MACE-MPA-0 (machine-learned potential) gives the lithium niobium sulfide Li7Nb12S24 [P-1, #2] (remark: without LO-TO splitting) a top zone-centre optical mode of 377 cm^-1.
PET-OMAD-S (machine-learned potential) gives intermetallic Ca5In4Al [P4/mmm, #123] a formation energy per atom of -0.45 eV per atom.
r2SCAN gives PbGe2SSe2 [Imm2, #44] a hole effective mass (harmonic mean over directions) of 0.215 m0.
Measurements on unstrained LaF3 (P-3c1) find a band gap of 9.7 eV. HSE06 gives the lanthanum fluoride LaF3 [P63/mmc, #194] (+1% [0001] uniaxial strain) a computed E_g^dir of 9.644 eV and an optical transition energy (median) of 14.97 eV.
r2SCAN gives MnNiSb2O8 [Cmmm, #65] a magnetic moment per atom of 0.42 Bohr magnetons per atom.
DD-r2SCANH gives the magnesium mercury zinc telluride MgHgZnTe3 [Imm2, #44] a computed band gap E_g of 1.61 eV.
r2SCAN predicts that LiCa5Cd5Sn [Imm2] has a V/N of 26.3 Å³/atom.
PET-OMat-S (machine-learned potential) predicts that intermetallic FeRhPdGa [F-43m, #216] has a lowest zone-centre optic mode frequency (negative when imaginary) of 128.2 cm^-1.
PBEsol gives Sr2PdGa3 [Fmmm] a formation energy per atom of -0.54 eV per atom.
WC predicts that the niobium molybdenum oxide Nb2MoO8 [Cmm2, #35] has a formation energy per atom of -2.47 eV per atom.
r2SCAN predicts that intermetallic Ti4FeCu3 [P4/mmm, #123] (remark: doubtful) has a magnetic moment per atom of 0.28 Bohr magnetons per atom.
PBEsol gives intermetallic Sc2FeAl4Ga2 [I4/mmm, #139] a bulk modulus B of 95 GPa.
vdW-DF2 predicts that the hafnium tin selenide Hf2Sn3Se10 [C2/m, #12] (under biaxial strain of +0.75% in the (001) plane) has a DOS within ~0.4 eV of E_F of 0.272 states/eV per atom.
r2SCAN predicts that InAl4N2As3 [R3m] has a DOS within ~0.2 eV of E_F of 0.067 states/eV per atom.
LAK gives the indium aluminum nitride In2AlN3 [P3m1, #156] (+0.5% [0001] uniaxial strain) a V/N of 14.3 Å³/atom.
HSE06 predicts that Ga5NPAs3 [Cm, #8] (external pressure of 4 GPa) has a longest N–neighbour distance in the first coordination sphere of 2.121 angstrom and a relative volume variation of -3.995 %.
r2SCAN predicts that Ge3Si4C3 [R3m, #160] (+3% [11-20] uniaxial strain) has a lattice constant a of 3.449 angstrom, a lattice constant c of 43.76 angstrom, a mass per unit volume of 3.981 g/cc, an avg. NN distance r_NN of 1.991 angstrom, a shortest Si–neighbor distance in the first coordination shell of 1.883 angstrom and a longest Si–neighbour distance in the first coordination sphere of 2.395 angstrom.
r2SCAN+D3(BJ) predicts that C9H5N [P-1, #2] (external pressure of 1.5 GPa) (remark: doubtful) has an effective mass of electrons of 2.54 m0.
HSE06 gives Na2AgBiS4 [P-42c] (P-4 order with 67% unlike pairs) a computed band gap E_g of 0.85 eV.
r2SCAN predicts that InBPSb [P3m1, #156] (-3.6% [1-100] uniaxial strain) has a mean transverse strain ε_trans of 0.717 %.
HSE06 gives Zn2Cd5Se2Te5 [R3m, #160] (+2.4% [0001] uniaxial strain) a computed E_g^dir of 0.934 eV.
MS-PBEl predicts that MnIr2Zn [Fm-3m] (remark: not the ground state) has a V/N of 13.3 Å³/atom.
PBEsol+DMFT gives the manganese copper sulfide MnCu4S5 [I-4, #82] (under biaxial strain of -2% in the (001) plane) a maximum long-time d-shell magnetic moment in the paramagnetic phase of 1.455 Bohr magnetons, a largest instantaneous d-shell magnetic moment of 2.400 Bohr magnetons and a quasiparticle mass enhancement of 2.719.
r2SCAN predicts that MoNi5Al4 [P4/mmm] (+1.5% biaxial strain in the (001) plane) has a lattice constant a of 2.826 angstrom, a lattice constant c of 15.07 angstrom, a mass per unit volume of 6.859 g/cc, an avg. NN distance r_NN of 2.482 angstrom, a shortest Ni–neighbor distance in the first coordination shell of 2.455 angstrom and a longest Ni–neighbour distance in the first coordination sphere of 2.911 angstrom.
r2SCAN gives a two-dimensional crystal of GaInSSe (under an in-plane biaxial strain of +0.75%) a hole effective mass (harmonic mean over directions) of 0.609 m0, an E_strained − E_unstrained of 0.650 meV/atom and a mean normal membrane stress (tension positive) of 0.332 N/m.
TASK gives Ga4SiC4 [P63mc, #186] (under biaxial strain of -0.75% in the (0001) plane) a computed E_g^dir of 2.488 eV.
PBEsol+SOC gives intermetallic Zn4NiMnGa2 [P4/mmm, #123] (remark: not the ground state) a magnetic moment per atom of 0.45 Bohr magnetons per atom.
PET-MAD-S 1.6 (machine-learned potential) predicts that Sr2SH2 [P-3m1, #164] (sheared by +4.5% between the [1-100] and [0001] axes) has an E_strained − E_unstrained of 4.867 meV/atom and a tangential stress of 1.631 GPa.
PBEsol+D3(BJ) gives C6H4BCl3N2Se [C2/m, #12] (remark: doubtful: it includes the strain energy of another functional's geometry) a formation energy per atom of -0.22 eV per atom.
PET-OMAD-S (machine-learned potential) predicts that Rb3K2AuSb2 [R-3m] has a bulk modulus B of 16 GPa.
PBEsol predicts that SnGe3Pb6 [Imm2, #44] has a formation energy per atom of 0.27 eV per atom.
HSE06 predicts that ThMn12-type Fe12La (remark: doubtful: it includes the strain energy of another functional's geometry) has a formation energy per atom of 0.09 eV per atom.